First-principles data

crystal & symmetry & system & theory & remark & result & lab value \\
\hline
Na3As-type Na$_3$Sb & - & (10$\bar{1}$0) surface, thickness t = 4.6 Å & HSE06@PBE & - & ionization potential 3.16 eV & Na3Sb (P63/mmc): ionisation energy 3.1 eV (film, effective photoemission threshold of photocathode) \\
rhombohedral Sr$_2$LaFeO$_6$ & R$\bar{3}$, #148 & - & PBE0 & - & calculated widest gap near the Fermi level 2.684 eV; calculated gap between filled and empty levels 2.684 eV; largest spin moment on one atom 3.021 μB & - \\
Ge2WCrTe6 & R3 & - & vdW-DF-cx & - & net magnetic moment 0.26 μB per atom & - \\
tetragonal Fe$_2$CoNi & P4/mmm, #123 & - & PET-OMat-S (machine-learned potential) & - & volume 11.4 Å³ per atom & - \\
monoclinic NbMoSe$_4$ & Cm, #8 & isolated sheet, thickness 1 layer & r²SCAN+D3(BJ) & - & formation energy -0.76 eV per atom & - \\
rhombohedral PbGeCSi & R3m, #160 & - & DFT-PBE & doubtful: it includes the strain energy of another functional's geometry & formation energy 0.58 eV per atom & - \\
monoclinic InGa$_2$P$_2$As & Cm, #8 & (010) surface, thickness t = 8.0 Å & HSE06@PBE & - & ionization potential 5.60 eV & - \\
monoclinic ordered Sn$_{0.2}$Ge$_{0.8}$Se$_{0.2}$Te$_{0.8}$ & Cm, #8 & Sb$_{\mathrm{Te}}$ (site 1 of 4), 1 in every 12 substituted & DFT-PBEsol & - & substitution energy 0.63 eV & - \\